| compound | space group | case | method | result |
|---|---|---|---|---|
| CdSiAsP | Cc | start: r²SCAN, carriers: holes | G0W0@r2SCAN, with spin-orbit coupling where it matters, averaged at 300 K, over all directions | average hole effective mass (G0W0) 0.333 m0 |
| orthorhombic barium indate | - | - | ensemble Monte Carlo (on r2SCAN's valleys corrected by HSE06) | electron drift mobility in the field direction from Monte Carlo simulation 170 cm2/V·s; average electron energy at 20 kV/cm 0.042 eV; average electron velocity over the first 50 nm at 20 kV/cm 0.29 10⁷ cm/s; electron drift velocity at 20 kV/cm 0.31 10⁷ cm/s |